Calculated properties

HfO<sub>2</sub> (Pca2<sub>1</sub>, No. 29), H–Ta defect pair (H<sub>i</sub>–Ta<sub>Hf</sub>), C1-symmetric defect with net charge -2
functional: r2SCAN
H–Ta bond length at the defect: 1.778 angstrom
total spin magnetic moment: 0 Bohr magnetons